Calculated properties

crystal; case; method; remark; binding energy of the dissolved species in the host (free gas as zero, negative if bound) [eV]
low-density amorphous SiO₂; one Kr atom, at the minimum-energy site of one simulation cell, centre 3.42 Å from the closest atom of the guest-free glass, closest contact Kr···O = 3.44 Å; r²SCAN on r²SCAN+rVV10 geometries; "not checked against measurements; the glass is a bond-switching model"; -0.07